| crystal | symmetry | system | method | remark | result |
|---|---|---|---|---|---|
| Hf3ZrS5Se3 | Cm | V substituting for Hf (next to 4 S and 2 Se), 1 in 6 | PBEsol0 | doubtful: the moment doesn't fit the electron count, so bands are partly filled on this k-mesh | computed maximum bandgap in the neighbourhood of the Fermi energy 0.648 eV; computed occupied-unoccupied gap 0.000 eV; total magnetic moment per cell 1.5 Bohr magnetons; highest spin magnetic moment among all atomic sites 1.576 Bohr magnetons |
| PbSnSSe | R3m | (11-20) surface, 8.4 Å film | PET-OMat-S (machine-learned potential) | - | specific surface energy 0.17 J m-2 |
| MoSi2-type AlAu2(001) surface | - | 8.7 Å thin film | DFT-LDA | - | average DOS within approximately ±0.2 eV of the Fermi level 0.336 states/eV per atom |
| hafnium germanate (HfGeO4) | Cmmm, No. 65 | (100) face, 16.5 Å thin film | PW91 | - | electron affinity χ 6.96 eV |
| potassium oxide (K2O) | P-3, No. 147 | (0001) face, 4.5 Å thin film | DFT (PBE) | - | average nearest-neighbor distance 2.630 Å; height difference between the highest and lowest nuclei in the film 2.372 Å; min. internuclear distance 2.630 Å |
| Ge4HfSn2SiO16 | P1, No. 1 | - | MACE-MPA-0 (machine-learned potential) | - | bulk modulus B 16 GPa |
| Ga2AlIn3P3As3 | P31m, No. 157 | - | DFT (PBE) | - | calculated density 4.586 g/cm³; average nearest-neighbor distance 2.503 Å; a-axis length 7.125 Å; length of lattice vector c 6.823 Å; average nearest-neighbor distance around Ga (CN = 4) 2.484 Å; average nearest-neighbor distance around Al (CN = 4) 2.470 Å |
| PdSbSe | P213 | (001) surface, 12.6 Å film | DFT (PBE) | - | average DOS within approximately ±0.2 eV of the Fermi level 0.341 states/eV per atom |
| L12 Pt3Zn(111) surface | - | 9.1 Å thin film | PET-OMat-S (machine-learned potential) | - | specific surface energy 1.34 J m-2 |
| tin platinum sulfide SnPtS4 | - | two-dimensional (2D) nanosheet | SCAN | - | ionisation energy 6.37 eV |
| intermetallic PtCuAl | Ima2, No. 46 | - | RPBE | - | average DOS within approximately ±0.2 eV of the Fermi level 0.234 states/eV per atom |
| lithium lutetium bismuth sulfide Li2LuBiS4 | C2/m, No. 12 | - | PW91 | doubtful: it includes the strain energy of another functional's geometry | E_form -1.37 eV atom⁻¹ |